Calculated properties

Nitrogen incorporated on the germanium sublattice (N(Ge)) (next to 4 Ge) in ordered Si0.375Ge0.625 [P-43m, #215] (1/20 substitution) was studied in DFT (PBE), where its theoretical HOMO-LUMO gap equals 0.000 eV.

Within DFT (PBEsol), arsenic incorporated on the sulfur sublattice (As(S)) (site 1 of 4) in Pb5Sn2S4Se3 [C2, #5] (1/8 substitution) is found to have a theoretical HOMO-LUMO gap of 0.000 eV.

A neutral nitrogen interstitial (N(i)) in Ge3N4 [I-43d, #220] (supercell of 28 atoms) was studied in DFT (PBE), where its theoretical HOMO-LUMO gap equals 0.172 eV and its theoretical maximum gap around the Fermi energy equals 0.222 eV.

A neutral Si interstitial in GeSi3 [Cmcm] (32-atom cell) was studied in DFT (PBEsol), where its theoretical HOMO-LUMO gap equals 0.000 eV.